Calculations on the (001) surface of Ti5MnIr6 in P2/m (13.2 Å film) with HISS (remark: not the ground state) yield a calculated band gap of 0.00 eV.
Calculations on the Ge<sub>2</sub>Si<sub>5</sub>C(010) surface in Cm (3.7 Å slab) with HSE06 yield a calculated smallest direct gap of 0.901 eV.
Calculations on the Ta<sub>2</sub>Co<sub>3</sub>Sn(10-10) surface in P6<sub>3</sub>/mmc (8.6 Å slab) with r2SCAN+rVV10 yield a work function of 4.59 eV.
Calculations on Zr<sub>2</sub>Ir<sub>6</sub>B in Fm-3m with r2SCAN+SOC yield a calculated band gap of 0.00 eV.
Calculations on substitutional copper on the manganese site (Cu<sub>Mn</sub>) in a sheet of Ca<sub>2</sub>MnI<sub>6</sub> (1 of 4 replaced) with r2SCAN yield a work function of 6.17 eV.
With SevenNet-l3i5 (machine-learned potential), we obtain for Ba2LaRuS3O3 in Fmm2 a highest zone-centre vibration of the computed cell of 667.1 cm⁻¹.
Calculations on the IrAu<sub>2</sub>Zn<sub>5</sub>(100) surface in I4/mmm (6.0 Å slab) with r2SCAN+SOC (remark: doubtful: it includes the strain energy of another functional's geometry) yield a surface energy of 1.26 J/m2.
Calculations on PbRuO<sub>3</sub> in P2<sub>1</sub>/m with PBEsol (remark: doubtful: it includes the strain energy of another functional's geometry) yield an energy of formation of -0.97 eV/atom.
Calculations on the Mg<sub>4</sub>Pd<sub>2</sub>Ag<sub>3</sub>(10-10) surface in P-3m1 (11.7 Å slab) with HSE06 yield a calculated band gap of 0.00 eV.
With r2SCAN, we obtain for Te substituting for S in Cu3AlS4 in I-42m (1 in 16) a density of states within about 0.4 eV of the Fermi level of 0.605 states/eV per atom.
Calculations on the TaPt<sub>2</sub>(001) surface in Cmcm (7.1 Å slab) with r2SCAN yield a density of states within about 0.2 eV of the Fermi level of 0.496 states/eV per atom.
Calculations on a neutral interstitial nitrogen atom (N<sub>i</sub>) in V<sub>2</sub>Mo<sub>7</sub> in P-3m1 (molybdenum-rich, 36 atoms/cell) with r2SCAN (remark: doubtful) yield a defect formation energy of -0.40 eV.